Calculated properties

1. amorphous gallium-zinc oxide (2:1 Ga:Zn), O atom (neighbours Ga at 1.88 Å (which has 4 O), Ga at 1.90 Å (4 O), Ga at 1.94 Å (4 O)), sample 6, generated by quenching, no defect introduced, smeared by 1 eV, energy axis anchored to the peak position measured for ZnO: LAK with a full core hole on r²SCAN geometries (remark: such values missed their lab check; a learned potential made the glass) O K-edge onset energy (σ = 0.25 Mb) 533.16 eV, intensity-weighted mean energy of the O K-edge absorption (528–548 eV) 538.41 eV, position of the only O K-edge absorption peak 535.2 eV